Within RPBE, an interstitial oxygen impurity at the asymmetric Σ75 (3 -4 0)/(2 -11 10) grain boundary with 52.2° misorientation in RuAl (CsCl structure) (site no. 2 of 127 in order of increasing energy from a machine-learning potential, 0.75 solutes per nm²) (remark: not checked against measurements; it moved off that site as it relaxed) is found to have a ΔE_seg relative to the lowest-energy bulk site in RuAl (negative values favor segregation) of -1.89 eV.